Computed values

Within r2SCAN with HSE06 band edges, As replacing Zn (As<sub>Zn</sub>) in Zn<sub>4</sub>SeS<sub>3</sub> (P-43m, no. 215) (an ordered alloy) (remark: a charge may not be stable) is found to have a most positive thermodynamically stable charge state of 2 e. Within r2SCAN with HSE06 band edges, Ag replacing Al (Ag<sub>Al</sub>) in Al<sub>7</sub>BN<sub>8</sub> (Cm, no. 8) (an ordered alloy, on the 4b site with 4 N neighbours at a mean 1.90 Å) is found to have a most positive thermodynamically stable charge state of 3 e and a lowest stable charge state of -2 e.